At the PBEsol on rescaled r²SCAN geometries level, H trapped at a vacancy of Nb in Nb4N3 (I4/mmm) (the lowest of the inequivalent Nb sites) (remark: not checked against measurements) shows a common logarithm of the vacancy content per matrix atom that puts half of the H in H–vacancy complexes at 100 °C of -0.3, a common logarithm of the vacancy content per matrix atom that puts half of the H in H–vacancy complexes at 400 °C of -0.6 and a common logarithm of the vacancy content per matrix atom that puts half of the H in H–vacancy complexes at 800 °C of -0.7.

According to r²SCAN+rVV10 on rescaled r²SCAN geometries, hydrogen trapped by the boron vacancy in hexagonal NbB2 (P6/mmm) (remark: not checked against measurements; the real crystal is probably full of vacancies, unlike this ideal one) has a common logarithm of the vacancy content per matrix atom that puts half of the H in H–vacancy complexes at 100 °C of -21.9, a common logarithm of the vacancy content per matrix atom that puts half of the H in H–vacancy complexes at 400 °C of -12.5 and a common logarithm of the vacancy content per matrix atom that puts half of the H in H–vacancy complexes at 800 °C of -8.1.